Simulation summary

crystal & space group & case & functional & remark & result \\
\hline
NpAlGa & P6/mmm & (1,1) superlattice & HSE06 & - & magnetic moment 1.49 μB per atom \\
TaSe$_2$ & R$\bar{3}$m & - & LDA & - & density of states within about 0.4 eV of the Fermi level 0.497 states/eV per atom \\
MoFe$_3$Co & Cm & - & EAM (force field) & - & volume 12.3 Å³ per atom \\
Fe$_2$Co$_4$AlGa & P4/mmm & (1,1) superlattice & TASK & - & magnetic moment 1.33 μB per atom \\
Ti$_6$AgAu & F4$_1$32 & (2,2) superlattice & PET-OMAD-S (machine-learned potential) & - & shear modulus (Hill average) 66.51 GPa; Young's modulus (Hill average) 169.7 GPa; Poisson's ratio (Hill average) 0.276; longitudinal speed of sound in a polycrystal 5.310 km/s; transverse speed of sound in a polycrystal 2.954 km/s; elastic Debye temperature 387.7 K \\
InSb$_2$Se & - & sheet, bilayer, parallel stacking, Sb over Sb & HSE06+D3(BJ) & doubtful & work function 5.31 eV \\
Fe$_2$CoNi$_4$W & P4/mmm & (1,1) superlattice & EAM (force field) & - & elastic constant C11 179.1 GPa; elastic constant C12 214.0 GPa; elastic constant C13 160.2 GPa; elastic constant C33 197.4 GPa; elastic constant C44 108.5 GPa \\
CrAu$_5$ & Cmmm & - & MS0 & doubtful: it includes the strain energy of another functional's geometry & formation energy -0.04 eV per atom \\